Relaxed structures from a DFT study of a Si vacancy near the interface of ZrO2/SiO2 on Si(001)

They can include metastable forms and reference structures, such as a clean host or a free molecule. Learned potentials proposed many of the starting structures, and made any amorphous part.

A periodic cell (H4O130Si121Zr33, charge +2), relaxed in r2SCAN:
288
Lattice="10.8885 0 0 0 10.8885 0 1.0815 -0.3679 38.1182" pbc="T T T"
O 2.878 2.749 0.223
Si 4.063 3.868 0.288
O 8.352 8.126 0.287
Si 9.493 9.281 0.279
Si 1.614 1.745 0.429
Si 2.037 7.051 0.374
Si 4.139 9.401 0.439
Si 7.235 6.974 0.519
Si 7.546 1.813 0.565
Si 9.222 3.598 0.621
Si 0.281 8.155 1.582
Si 8.512 0.038 1.749
Si 2.86 0.064 1.655
Si 5.71 2.792 1.687
Si 8.35 5.389 1.847
Si 3.06 5.474 1.754
Si 5.666 8.209 1.782
Si 0.127 2.777 1.894
Si 4.306 1.392 3.009
Si 9.832 6.805 3.037
Si 1.562 9.54 3.034
Si 1.598 4.167 3.097
Si 7.069 9.587 3.077
Si 9.807 1.31 3.229
Si 6.954 4.111 3.196
Si 4.37 6.818 3.158
Si 5.668 0.044 4.438
Si 2.964 2.752 4.426
Si 2.947 8.204 4.438
Si 8.436 8.175 4.415
Si 0.279 -0.044 4.534
Si 8.378 2.719 4.497
Si 0.269 5.502 4.5
Si 5.668 5.477 4.577
Si 1.63 1.382 5.821
Si 7.012 1.378 5.845
Si 9.762 4.114 5.813
Si 7.083 6.844 5.843
Si 9.766 9.506 5.84
Si 4.32 9.553 5.81
Si 4.284 4.092 5.859
Si 1.637 6.851 5.858
Si 2.978 0.033 7.202
Si 8.385 -0.007 7.184
Si 0.238 2.747 7.17
Si 5.666 2.754 7.215
Si 2.993 5.487 7.25
Si 8.417 5.462 7.217
Si 0.241 8.168 7.214
Si 5.693 8.192 7.199
Si 9.756 1.374 8.511
Si 1.584 4.113 8.541
Si 1.611 9.535 8.539
Si 4.332 1.389 8.571
Si 7.036 4.108 8.578
Si 4.426 6.803 8.642
Si 9.76 6.828 8.581
Si 7.038 9.541 8.57
Si 5.69 0.018 9.925
Si 11.104 0.014 9.864
Si 8.346 2.69 9.914
Si 2.984 2.809 9.898
Si 11.096 5.458 9.944
Si 2.981 8.174 9.908
Si 8.412 8.198 9.957
Si 5.853 5.479 10.104
Si 1.605 1.384 11.122
Si 9.757 3.992 11.206
Si 7.015 1.344 11.339
Si 4.328 4.148 11.329
Si 1.576 6.843 11.253
Si 4.367 9.512 11.252
Si 9.732 9.599 11.277
Si 7.316 6.853 11.574
Si 2.925 0.018 12.483
Si 11.081 2.627 12.535
Si 11.005 8.135 12.583
Si 8.317 -0.05 12.741
Si 5.611 2.693 12.674
Si 2.932 5.533 12.657
Si 5.707 8.192 12.733
Si 9.227 6.727 13.418
Si 1.461 4.113 13.789
Si 1.575 9.553 13.808
Si 4.198 1.311 13.978
Si 9.758 1.3 13.978
Si 4.215 6.941 14.082
Si 6.801 3.96 14.18
Si 6.956 9.532 14.237
Si 10.56 5.264 14.757
Si 2.561 2.556 15.133
Si 0.515 0.17 15.238
Si 8.646 2.916 15.216
Si 3.233 8.781 15.276
Si 5.039 10.438 15.326
Si 5.739 5.757 15.386
Si 8.161 7.778 15.406
O 1.516 1.402 15.617
O 9.67 4.151 15.584
H 11.071 6.318 15.673
O 6.975 6.738 15.788
O 3.083 3.296 16.462
O 8.166 2.148 16.561
O 11.188 10.254 16.637
H 5.295 -0.019 16.728
O 2.47 8.644 16.732
O 5.005 5.437 16.79
O 8.988 7.978 16.801
Si 1.267 9.346 17.607
O 6.499 3.624 17.816
Si 2.59 3.344 18.016
O 10.055 5.873 17.954
Si 7.843 2.742 18.053
O 1.075 3.964 18.055
Si 5.294 4.649 18.18
Si 9.779 7.452 18.161
O 11.204 8.21 18.224
O 9.24 3.459 18.487
O 2.643 1.849 18.587
O 3.834 4.149 18.701
Si 10.518 4.478 18.66
O 1.957 10.224 18.758
O 7.361 1.589 19.04
O 5.928 5.572 19.333
Si 2.056 0.732 19.591
O 8.967 7.729 19.559
O 11.45 1.244 19.956
O 6.603 10.133 20
O 10.75 4.741 20.218
Si 7.493 0.585 20.3
O 9.093 0.288 20.409
O 2.951 0.56 20.91
Si 6.388 5.209 20.854
Si 10.347 1.025 21.099
O 7.841 4.555 21.072
Si 9.201 8.011 21.169
Zr 5.961 8.848 21.359
O 5.315 4.155 21.491
O 6.367 6.683 21.541
O 10.424 8.938 21.468
O 7.08 1.22 21.713
O 3.282 5.75 21.722
O 10.01 2.422 21.909
Zr 9.734 4.478 21.855
O 4.115 8.241 21.925
O 9.321 6.617 22.046
O 7.879 8.626 22
O 2.886 3.136 22.206
O 1.533 7.639 22.218
Si 3.923 4.36 22.257
O 10.938 0.251 22.397
Si 3.014 7.168 22.438
O 5.316 10.338 22.637
Zr 3.184 1.021 22.84
Zr 0.658 9.199 23.139
O 11.315 4.823 23.18
O 2.537 9.947 23.344
Zr 7.601 6.669 23.364
Zr 6.588 0.87 23.623
O 4.91 1.988 23.687
O 1.593 1.796 23.773
O 3.872 4.595 23.909
O 6.485 5.046 23.902
Zr 10.422 1.527 24.04
O 8.873 4.89 23.961
O 8.411 2.018 24.072
O 3.345 7.2 24.107
O 5.891 7.651 24.081
Zr 1.861 3.821 24.204
Zr 4.416 9.208 24.207
O 11.464 7.829 24.742
Zr 10.436 6.017 24.814
O 8.739 7.47 24.839
O 10.64 10.601 24.833
O 6.238 10.154 24.96
O 3.715 0.321 25.141
Zr 7.531 3.642 25.121
Zr 5.041 5.957 25.067
O 10.992 3.1 25.316
O 1.393 5.467 25.545
O 6.603 1.686 25.647
Zr 4.555 2.225 25.837
O 2.714 3.02 25.965
O 5.605 4.033 26.027
Zr 2.138 7.31 26.11
O 3.728 8.752 26.119
O 6.71 6.284 26.424
O 3.767 6.028 26.622
O 8.596 9.774 26.608
O 9.783 6.001 26.692
Zr 6.795 -0.228 26.858
Zr 8.303 7.601 26.863
Zr 10.516 10.414 26.898
O 1.478 0.794 26.991
O 8.009 3.755 27.032
O 1.293 9.128 26.986
Zr 3.037 10.466 27.005
O 9.933 1.472 27.129
Zr 0.94 2.745 27.222
O 4.725 0.868 27.454
O 6.493 8.822 27.689
Zr 6.508 4.915 28.006
O 9.99 7.968 28.113
O 1.863 6.846 28.173
O 7.285 1.124 28.318
O 10.406 3.936 28.325
O 2.267 3.75 28.438
Zr 8.907 2.487 28.539
O 4.919 3.638 28.556
Zr 3.357 5.47 28.618
O 8.034 6.195 28.671
Zr 9.972 5.889 28.872
O 5.213 6.382 28.988
O 2.825 9.653 28.985
O 10.627 10.347 29.023
Zr 0.855 8.532 29.115
Zr 5.618 1.862 29.353
O 0.877 1.888 29.53
Zr 5.797 8.322 29.542
O 7.308 3.466 29.558
O 5.413 10.487 29.82
O 3.725 1.498 30.037
O 11.045 6.993 30.279
Zr 2.344 2.962 30.357
O 9.239 1.857 30.458
O 2.867 5.118 30.521
O 7.409 8.217 30.563
Zr 3.588 10.344 30.671
Zr 10.893 0.494 30.759
O 9.565 4.65 30.93
O 1.003 9.392 31.041
O 4.445 8.475 31.087
O 5.865 2.486 31.426
Zr 7.934 3.248 31.569
O 1.961 0.9 31.799
O 1.071 3.693 31.87
Si 7.718 8.428 32.132
O 3.542 3.404 32.233
Si 10.596 4.519 32.154
O 7.093 4.948 32.278
Zr 11.182 7.913 32.312
O 9.184 7.89 32.424
O 9.887 0.067 32.477
O 2.434 7.232 32.453
O 7.447 9.974 32.514
Zr 2.541 5.197 32.637
Si 4.851 2.607 32.694
O 11.24 5.848 32.798
O 7.84 1.728 32.856
O 3.207 9.861 32.9
O 6.53 7.602 32.966
Si 8.416 0.251 33.118
O 4.269 1.146 33.118
Si 2.758 0.502 33.176
O 4.754 5.951 33.182
Zr 4.097 7.987 33.161
O 9.797 3.619 33.29
Si 6.4 5.953 33.298
O 5.458 3.324 34.04
O 11.23 8.725 34.149
O 1.941 0.802 34.512
O 2.42 5.212 34.623
O 7.212 5.844 34.722
O 8.283 0.07 34.752
Si 10.01 3.457 34.93
O 3.425 7.628 35.041
O 11.529 2.901 35.313
O 8.825 2.522 35.487
O 9.665 4.922 35.522
O 9.277 7.48 35.482
Si 1.977 1.97 35.635
O 3.51 2.553 35.569
Si 5.136 2.804 35.555
Si 2.448 6.464 35.634
Si 10.777 8.144 35.566
Si 7.839 1.256 35.745
O 6.226 1.588 35.739
Si 8.51 6.066 35.673
O 11.841 7 35.99
O 5.46 3.809 36.821
O 10.818 9.237 36.819
O 1.889 1.276 37.116
O 2.894 5.885 37.108
O 7.892 6.002 37.193
O 8.174 0.789 37.263
H 10.817 3.687 37.435
H 5.869 9.61 37.353
O 4.139 7.893 38.107

A periodic cell (H4O130Si121Zr33, charge +3, net moment 1 μB), relaxed in r2SCAN:
288
Lattice="10.8885 0 0 0 10.8885 0 1.0815 -0.3679 38.1182" pbc="T T T"
O 2.874 2.731 0.222
Si 4.053 3.854 0.274
O 8.344 8.103 0.292
Si 9.478 9.262 0.269
Si 1.605 1.729 0.41
Si 2.026 7.031 0.359
Si 4.132 9.381 0.413
Si 7.541 1.798 0.546
Si 7.218 6.954 0.502
Si 9.214 3.578 0.597
Si 2.852 0.044 1.629
Si 0.271 8.135 1.579
Si 8.498 0.021 1.743
Si 5.705 2.774 1.68
Si 8.333 5.362 1.823
Si 3.048 5.455 1.751
Si 5.652 8.189 1.765
Si 0.115 2.754 1.875
Si 4.299 1.368 2.981
Si 9.805 6.775 3.007
Si 1.56 9.523 3.017
Si 1.583 4.14 3.078
Si 4.361 6.8 3.146
Si 7.058 9.56 3.058
Si 9.806 1.285 3.216
Si 6.954 4.087 3.192
Si 5.656 0.018 4.407
Si 2.956 2.724 4.399
Si 8.426 8.148 4.392
Si 2.935 8.181 4.423
Si 8.378 2.687 4.484
Si 0.234 5.47 4.464
Si 0.28 10.821 4.519
Si 5.66 5.458 4.562
Si 7.012 1.333 5.816
Si 1.638 1.356 5.807
Si 4.271 4.067 5.827
Si 9.766 4.073 5.807
Si 1.585 6.825 5.805
Si 7.077 6.825 5.83
Si 4.313 9.538 5.787
Si 9.762 9.47 5.814
Si 2.977 0.004 7.192
Si 8.395 -0.048 7.151
Si 0.256 2.705 7.164
Si 5.662 2.712 7.159
Si 8.413 5.43 7.185
Si 2.92 5.455 7.169
Si 0.227 8.138 7.198
Si 5.682 8.188 7.17
Si 9.769 1.315 8.486
Si 1.589 4.091 8.543
Si 7.026 4.057 8.515
Si 4.301 6.81 8.507
Si 1.597 9.51 8.53
Si 4.346 1.367 8.551
Si 9.759 6.781 8.564
Si 7.056 9.515 8.562
Si 8.394 2.654 9.832
Si 5.658 5.442 9.847
Si 5.722 0.022 9.908
Si 11.097 -0.049 9.88
Si 3.002 2.762 9.886
Si 11.097 5.417 9.922
Si 8.388 8.118 9.94
Si 2.966 8.17 9.901
Si 1.622 1.35 11.124
Si 9.679 4.018 11.212
Si 1.578 6.803 11.246
Si 4.384 9.532 11.234
Si 7.08 1.371 11.315
Si 4.387 4.115 11.3
Si 6.996 6.719 11.277
Si 9.73 9.495 11.305
Si 3.062 0.113 12.477
Si 11.115 2.655 12.453
Si 8.183 5.182 12.611
Si 2.95 5.465 12.608
Si 11.065 8.088 12.636
Si 5.73 8.169 12.648
Si 8.326 -0.091 12.726
Si 5.896 2.891 12.668
Si 1.678 9.578 13.74
Si 1.561 4.015 13.777
Si 9.881 1.225 13.884
Si 9.614 6.647 13.936
Si 4.44 1.422 13.987
Si 4.15 7.009 13.972
Si 7.014 9.445 14.209
Si 2.714 2.533 15.135
Si 10.971 5.182 15.116
Si 0.652 0.149 15.222
Si 3.273 8.861 15.293
Si 5.148 10.449 15.302
Si 9.063 2.715 15.402
Si 8.232 7.781 15.491
O 1.681 1.347 15.598
Si 5.501 6.21 15.626
O 9.901 4.028 15.736
O 7 6.692 15.807
H 0.837 5.864 16.185
O 8.051 2.242 16.524
O 3.053 3.357 16.483
O 11.229 10.254 16.608
H 5.443 -0.071 16.714
O 2.502 8.669 16.734
O 4.891 5.599 16.937
O 8.891 8.065 16.949
Si 1.282 9.351 17.619
O 6.386 3.672 17.798
Si 2.526 3.356 18.033
O 9.999 5.903 17.964
Si 7.74 2.809 18.072
O 0.999 3.953 18.07
Si 9.76 7.486 18.232
O 11.208 8.211 18.21
Si 5.211 4.686 18.277
O 9.155 3.502 18.464
O 2.603 1.854 18.572
O 3.748 4.178 18.748
Si 10.453 4.506 18.686
O 1.952 10.233 18.77
O 7.292 1.621 19.022
O 5.896 5.589 19.396
Si 2.04 0.745 19.61
O 8.968 7.747 19.625
O 11.43 1.247 19.965
O 6.587 10.156 20.008
O 10.694 4.769 20.231
Si 7.457 0.62 20.304
O 9.062 0.351 20.389
O 2.947 0.59 20.915
Si 6.382 5.231 20.92
Si 10.321 1.053 21.113
O 7.831 4.565 21.084
Si 9.193 8.042 21.233
Zr 5.951 8.879 21.392
O 5.301 4.171 21.525
O 10.42 8.971 21.487
O 6.377 6.713 21.576
O 7.043 1.264 21.709
O 3.273 5.772 21.729
O 10.001 2.456 21.911
Zr 9.715 4.5 21.908
O 4.106 8.257 21.9
O 7.873 8.667 22.046
O 9.312 6.645 22.096
O 2.87 3.158 22.219
O 1.524 7.666 22.225
Si 3.903 4.384 22.281
O 10.896 0.275 22.412
Si 3.006 7.195 22.442
O 5.298 10.368 22.651
Zr 3.178 1.046 22.86
O 11.307 4.847 23.195
Zr 11.542 9.224 23.162
O 2.532 9.971 23.346
Zr 7.592 6.711 23.416
Zr 6.576 0.9 23.637
O 4.896 2.015 23.705
O 1.577 1.808 23.78
O 3.851 4.623 23.926
O 6.474 5.076 23.904
O 8.863 4.912 23.984
Zr 10.408 1.538 24.071
O 8.398 2.039 24.071
O 3.342 7.233 24.108
O 5.879 7.688 24.099
Zr 1.847 3.836 24.225
Zr 4.402 9.241 24.236
Zr 10.43 6.038 24.839
O 11.464 7.846 24.753
O 10.639 10.609 24.845
O 8.746 7.502 24.871
O 6.231 10.181 24.965
Zr 7.514 3.663 25.133
Zr 5.029 5.98 25.077
O 3.705 0.337 25.151
O 10.981 3.121 25.326
O 1.388 5.484 25.56
O 6.593 1.707 25.656
Zr 4.547 2.243 25.865
O 2.703 3.031 25.974
O 5.592 4.053 26.025
Zr 2.132 7.327 26.126
O 3.722 8.771 26.138
O 6.711 6.291 26.422
O 3.76 6.047 26.629
O 8.586 9.788 26.623
O 9.779 6.012 26.712
Zr 6.783 -0.221 26.872
Zr 8.294 7.618 26.893
Zr 10.505 10.424 26.916
O 1.466 0.805 26.997
O 8.001 3.766 27.038
O 1.283 9.138 26.999
Zr 3.023 10.481 27.027
O 9.92 1.484 27.124
Zr 0.928 2.756 27.238
O 4.72 0.871 27.464
O 6.485 8.824 27.692
Zr 6.499 4.924 28.013
O 9.977 7.978 28.133
O 1.861 6.86 28.184
O 7.279 1.131 28.323
O 10.395 3.943 28.333
O 2.26 3.758 28.443
Zr 8.897 2.494 28.547
O 4.912 3.633 28.539
Zr 3.347 5.478 28.626
O 8.02 6.206 28.681
Zr 9.958 5.891 28.891
O 5.205 6.382 28.991
O 2.811 9.667 28.997
O 10.616 10.358 29.029
Zr 0.845 8.538 29.127
Zr 5.612 1.869 29.358
O 0.864 1.895 29.526
Zr 5.788 8.323 29.548
O 7.298 3.473 29.56
O 5.409 10.488 29.82
O 3.718 1.502 30.036
O 11.041 6.991 30.287
Zr 2.334 2.963 30.36
O 9.23 1.865 30.464
O 2.865 5.118 30.524
O 7.402 8.213 30.563
Zr 3.59 10.35 30.677
Zr 10.883 0.5 30.767
O 9.551 4.66 30.928
O 0.981 9.396 31.049
O 4.434 8.474 31.087
O 5.853 2.491 31.424
Zr 7.922 3.251 31.575
O 1.951 0.903 31.795
O 1.057 3.696 31.866
Si 7.704 8.428 32.134
O 3.525 3.401 32.236
Si 10.582 4.523 32.152
O 7.077 4.953 32.268
Zr 11.166 7.913 32.315
O 9.169 7.89 32.432
O 9.872 0.07 32.477
O 2.419 7.233 32.454
O 7.431 9.975 32.505
Zr 2.527 5.198 32.636
Si 4.838 2.607 32.691
O 11.225 5.848 32.804
O 7.821 1.728 32.86
O 3.195 9.86 32.897
O 6.512 7.604 32.965
Si 8.399 0.25 33.113
O 4.26 1.143 33.112
Si 2.747 0.502 33.172
O 4.737 5.95 33.177
Zr 4.082 7.986 33.162
O 9.778 3.616 33.281
Si 6.383 5.954 33.29
O 5.447 3.324 34.035
O 11.222 8.725 34.152
O 1.928 0.799 34.506
O 2.404 5.201 34.62
O 8.266 0.06 34.745
O 7.197 5.84 34.712
Si 9.995 3.45 34.921
O 3.411 7.62 35.044
O 11.515 2.899 35.303
O 8.814 2.513 35.486
Si 5.122 2.8 35.545
O 9.65 4.914 35.515
O 9.264 7.473 35.48
Si 1.963 1.97 35.623
O 3.497 2.551 35.565
Si 2.433 6.454 35.627
Si 10.765 8.134 35.561
Si 7.823 1.248 35.734
O 6.211 1.583 35.736
Si 8.495 6.058 35.659
O 11.828 6.992 35.992
O 5.448 3.804 36.814
O 10.802 9.227 36.817
O 1.874 1.272 37.104
O 2.877 5.863 37.101
O 7.874 5.991 37.178
O 8.155 0.772 37.253
H 5.863 9.582 37.325
H 10.818 3.673 37.417
O 4.128 7.872 38.096

A periodic cell (H4O130Si121Zr33, charge +4), relaxed in r2SCAN:
288
Lattice="10.8885 0 0 0 10.8885 0 1.0815 -0.3679 38.1182" pbc="T T T"
Si 9.48 9.266 0.248
O 2.871 2.745 0.251
Si 4.052 3.862 0.253
Si 2.031 7.031 0.332
O 8.35 8.108 0.319
Si 1.604 1.735 0.395
Si 4.139 9.388 0.391
Si 7.547 1.805 0.519
Si 7.223 6.954 0.486
Si 9.225 3.589 0.573
Si 2.862 0.049 1.629
Si 0.279 8.137 1.589
Si 8.498 0.03 1.746
Si 5.712 2.78 1.685
Si 8.344 5.361 1.824
Si 3.048 5.461 1.76
Si 5.656 8.197 1.764
Si 0.112 2.762 1.878
Si 4.304 1.375 2.975
Si 9.81 6.779 3
Si 1.566 9.531 3.013
Si 7.062 9.564 3.05
Si 1.586 4.142 3.071
Si 4.365 6.809 3.141
Si 9.806 1.292 3.215
Si 6.959 4.094 3.19
Si 5.662 0.027 4.413
Si 2.961 2.728 4.409
Si 2.939 8.191 4.434
Si 8.43 8.152 4.401
Si 8.381 2.696 4.497
Si 0.236 5.472 4.472
Si 0.283 10.827 4.525
Si 5.662 5.463 4.567
Si 7.017 1.339 5.821
Si 1.64 1.36 5.81
Si 4.274 4.074 5.83
Si 9.771 4.078 5.814
Si 1.589 6.83 5.806
Si 7.078 6.83 5.832
Si 4.319 9.547 5.79
Si 9.768 9.474 5.815
Si 2.98 0.01 7.204
Si 8.4 -0.045 7.161
Si 0.262 2.709 7.176
Si 5.665 2.717 7.171
Si 8.415 5.437 7.197
Si 2.923 5.46 7.179
Si 0.23 8.143 7.209
Si 5.687 8.195 7.181
Si 9.775 1.317 8.493
Si 7.029 4.062 8.522
Si 4.302 6.819 8.512
Si 1.601 9.514 8.538
Si 4.349 1.373 8.561
Si 1.593 4.095 8.552
Si 9.762 6.787 8.573
Si 7.06 9.52 8.569
Si 8.399 2.655 9.84
Si 5.727 0.028 9.92
Si 11.102 -0.046 9.894
Si 3.005 2.768 9.9
Si 5.658 5.449 9.853
Si 11.1 5.42 9.934
Si 2.969 8.176 9.914
Si 8.391 8.124 9.953
Si 1.625 1.355 11.137
Si 9.681 4.02 11.218
Si 4.389 9.537 11.244
Si 7.087 1.375 11.324
Si 4.391 4.122 11.308
Si 6.995 6.726 11.281
Si 1.581 6.806 11.256
Si 9.733 9.499 11.319
Si 3.071 0.121 12.491
Si 11.116 2.659 12.467
Si 8.169 5.175 12.609
Si 2.953 5.47 12.622
Si 11.065 8.085 12.649
Si 8.328 -0.087 12.741
Si 5.917 2.913 12.673
Si 5.732 8.174 12.659
Si 1.685 9.578 13.746
Si 1.562 4.02 13.787
Si 9.887 1.225 13.898
Si 9.608 6.638 13.947
Si 4.454 1.435 13.999
Si 4.155 7.013 13.985
Si 7.015 9.447 14.22
Si 2.719 2.538 15.146
Si 10.973 5.182 15.133
Si 0.66 0.144 15.229
Si 3.276 8.865 15.304
Si 5.153 10.457 15.315
Si 9.087 2.692 15.443
Si 8.231 7.778 15.503
O 1.691 1.343 15.59
Si 5.497 6.215 15.646
O 9.906 4.022 15.743
O 6.998 6.688 15.809
H 0.843 5.873 16.193
O 8.047 2.231 16.537
O 3.049 3.366 16.487
O 11.233 10.25 16.61
H 5.453 -0.066 16.726
O 2.503 8.665 16.736
O 4.879 5.598 16.946
O 8.893 8.066 16.952
Si 1.283 9.345 17.63
O 6.381 3.675 17.791
Si 2.52 3.355 18.042
O 9.995 5.899 17.955
Si 7.73 2.811 18.087
O 0.993 3.95 18.067
Si 9.759 7.481 18.24
O 11.208 8.203 18.209
Si 5.205 4.683 18.289
O 9.151 3.501 18.461
O 2.599 1.848 18.562
Si 10.448 4.506 18.691
O 3.743 4.174 18.755
O 1.957 10.229 18.771
O 7.275 1.625 19.03
O 5.895 5.59 19.396
Si 2.042 0.743 19.612
O 8.963 7.74 19.625
O 11.431 1.246 19.96
O 6.586 10.15 20.002
O 10.692 4.776 20.23
Si 7.455 0.613 20.305
O 9.063 0.352 20.371
O 2.952 0.59 20.912
Si 6.383 5.229 20.922
Si 10.318 1.05 21.105
O 7.831 4.561 21.075
Si 9.19 8.039 21.234
Zr 5.949 8.878 21.392
O 5.301 4.167 21.521
O 10.42 8.968 21.477
O 6.378 6.711 21.576
O 7.05 1.252 21.712
O 3.273 5.768 21.724
O 9.998 2.454 21.902
Zr 9.711 4.497 21.91
O 4.106 8.253 21.9
O 7.871 8.667 22.046
O 9.308 6.643 22.096
O 2.869 3.154 22.215
O 1.522 7.663 22.218
Si 3.902 4.38 22.277
O 10.89 0.271 22.405
Si 3.004 7.191 22.437
O 5.294 10.367 22.649
Zr 3.178 1.044 22.859
O 11.305 4.846 23.19
Zr 11.54 9.221 23.154
O 2.529 9.969 23.34
Zr 7.589 6.711 23.417
Zr 6.575 0.895 23.637
O 4.896 2.013 23.703
O 1.573 1.806 23.774
O 3.85 4.618 23.923
O 6.472 5.073 23.902
O 8.86 4.909 23.979
Zr 10.405 1.536 24.062
O 8.396 2.039 24.069
O 3.338 7.228 24.105
O 5.876 7.685 24.098
Zr 1.845 3.833 24.219
Zr 4.398 9.237 24.23
O 11.462 7.843 24.746
Zr 10.429 6.035 24.834
O 10.636 10.607 24.839
O 8.745 7.501 24.869
O 6.226 10.177 24.963
O 3.7 0.336 25.146
Zr 7.513 3.66 25.13
Zr 5.026 5.977 25.073
O 10.977 3.12 25.319
O 1.385 5.481 25.557
O 6.592 1.703 25.656
Zr 4.544 2.243 25.859
O 2.7 3.029 25.97
O 5.59 4.051 26.025
Zr 2.128 7.326 26.118
O 3.717 8.769 26.133
O 6.708 6.288 26.418
O 3.757 6.045 26.626
O 8.582 9.786 26.619
O 9.775 6.007 26.708
Zr 6.78 -0.224 26.867
Zr 8.29 7.616 26.887
Zr 10.501 10.424 26.906
O 1.461 0.805 26.994
O 7.997 3.763 27.037
O 1.277 9.137 26.992
Zr 3.019 10.481 27.017
O 9.916 1.483 27.118
Zr 0.923 2.756 27.227
O 4.715 0.872 27.46
O 6.484 8.818 27.688
Zr 6.495 4.922 28.008
O 9.974 7.973 28.128
O 1.853 6.855 28.179
O 7.275 1.126 28.322
O 10.391 3.938 28.332
O 2.253 3.756 28.44
Zr 8.892 2.49 28.538
O 4.906 3.631 28.539
Zr 3.341 5.476 28.616
O 8.016 6.201 28.679
Zr 9.954 5.888 28.879
O 5.199 6.379 28.989
O 2.806 9.659 28.988
O 10.612 10.355 29.025
Zr 0.841 8.536 29.115
Zr 5.606 1.865 29.346
O 0.859 1.891 29.528
Zr 5.788 8.318 29.54
O 7.291 3.467 29.557
O 5.4 10.478 29.812
O 3.715 1.496 30.038
O 11.033 6.992 30.286
Zr 2.331 2.958 30.351
O 9.222 1.86 30.463
O 2.857 5.119 30.521
O 7.401 8.211 30.561
Zr 3.581 10.343 30.665
Zr 10.878 0.497 30.757
O 9.545 4.652 30.929
O 0.984 9.393 31.042
O 4.432 8.468 31.087
O 5.854 2.478 31.422
Zr 7.919 3.243 31.563
O 1.949 0.899 31.795
O 1.056 3.693 31.863
Si 10.581 4.518 32.147
Si 7.701 8.428 32.129
O 3.525 3.4 32.23
O 7.077 4.945 32.269
Zr 11.16 7.907 32.292
O 9.165 7.891 32.44
O 9.871 0.064 32.475
O 2.414 7.232 32.452
O 7.424 9.975 32.506
Zr 2.524 5.197 32.617
Si 4.835 2.603 32.68
O 11.221 5.844 32.801
O 7.822 1.73 32.873
O 3.199 9.859 32.9
O 6.509 7.601 32.962
Si 8.398 0.247 33.105
O 4.255 1.149 33.131
Zr 4.083 7.985 33.144
Si 2.747 0.499 33.167
O 4.734 5.946 33.176
O 9.783 3.611 33.284
Si 6.379 5.952 33.28
O 5.445 3.326 34.028
O 11.232 8.717 34.144
O 1.927 0.797 34.506
O 2.395 5.193 34.615
O 8.268 0.054 34.744
O 7.195 5.84 34.709
Si 9.995 3.449 34.915
O 3.415 7.618 35.046
O 11.512 2.899 35.316
O 8.819 2.513 35.501
Si 5.121 2.797 35.527
O 9.65 4.91 35.521
O 9.268 7.472 35.49
Si 10.773 8.127 35.543
Si 1.962 1.972 35.61
O 3.498 2.55 35.582
Si 8.497 6.056 35.643
Si 2.433 6.452 35.606
Si 7.822 1.248 35.717
O 6.211 1.588 35.741
O 11.835 6.995 36.009
O 5.447 3.807 36.805
O 10.801 9.229 36.806
O 1.873 1.274 37.103
O 2.882 5.855 37.091
O 8.146 0.767 37.247
O 7.877 5.992 37.173
H 5.864 9.585 37.3
H 10.847 3.702 37.409
O 4.132 7.876 38.103
